Simulation summary

When tetragonal Rb5PI2 in No. 123 is calculated with DFT-PBEsol, the harmonic mean of the directional hole effective masses is 1.934 m_e.
When tetragonal Ga2AlNAs2 in No. 119 is calculated with PET-OMAD-S (machine-learned potential), the incompressibility is 89 GPa.
We ran DFT-PBEsol on PdCuCoSn in P3m1 and found that its formation enthalpy is 0.17 eV atom⁻¹.
When A15 V3Pt in No. 223 (+3% biaxial strain in the (110) plane, other dimensions held) is calculated with SevenNet-0 (machine-learned potential), the energy relative to the unstrained structure is 31.28 meV per atom and the mean in-plane stress σ∥ (positive = tensile) is 12.87 GPa.
When orthorhombic tantalum disilicide in No. 70 is calculated with LAK, the electronic density of states near the Fermi level (within about 0.2 eV) is 0.219 states/eV per atom.
When Sn3Ge3N8 in C2 (+0.5% uniaxial strain along [100]) is calculated with GLLB-SC, the CBM effective mass is 0.16 m_e.
We ran PET-OMat-S (machine-learned potential) on hexagonal HfSiC2 in No. 186 and found that its atomic volume is 13.4 A^3/atom.
When orthorhombic Ru5NiGe3Si3 in No. 44 (+1.6% uniaxial strain along [010]) is calculated with PBEsol+SOC, the electronic density of states near the Fermi level (within about 0.4 eV) is 0.428 states/eV per atom.
When Ga3PSb2 in Imm2 (-3.6% biaxial strain in the (010) plane) is calculated with r2SCAN+rVV10, the energy relative to the unstrained structure is 30.77 meV per atom and the mean in-plane stress σ∥ (positive = tensile) is -5.430 GPa.
When a freestanding sheet of TiSSe (on the lattice of SnSSe) is calculated with DFT-PBE (remark: doubtful), the ionization potential (IP) is 5.71 eV.
When unstrained CdGa2Te4 (defect chalcopyrite, I-4) is measured, the density is 5.63 g/cm³ (298 K). When unstrained CdGa2Te4 (thiogallate, I-4) is measured, a = 6.093, c = 11.81 Å. When defect chalcopyrite cadmium gallium telluride (-1% biaxial strain in the (100) plane) is calculated with DFT-PBEsol, the unit-cell parameter c is 11.68 Å, the crystal density is 5.823 g/cm³, the average nearest-neighbour interatomic distance is 2.653 Å, the shortest center-to-vertex distance in the Cd coordination polyhedron is 2.806 Å, the maximum first-shell bond length around cadmium is 2.807 Å and the perpendicular strain ε⊥ along the (100) normal is 0.988 %.
When a freestanding sheet of molybdenum diselenide (+2.4% uniaxial strain in its plane, at right angles to a shortest lattice vector, other dimensions held) is calculated with HSE03, the electron affinity (EA) is 3.91 eV.
We ran AM05 on hexagonal Mn2RhCoGe2 in No. 187 and found that its magnetic moment per atom is 1.04 μB per atom.
When TaNbW5Mo in R3m (+0.8% biaxial strain in the (0001) plane) is calculated with SevenNet-l3i5 (machine-learned potential), the atomic volume is 16.6 A^3/atom.
We ran PET-MAD-S 1.6 (machine-learned potential) on hexagonal MgAl2SiO6 in No. 187 (at 3 GPa) and found that its atomic volume is 9.4 A^3/atom.
When cubic thallium tantalum selenide in No. 217 (on the lattice of Tl3VSe4) is calculated with DFT-PBEsol, the static dielectric constant κ is 18.8.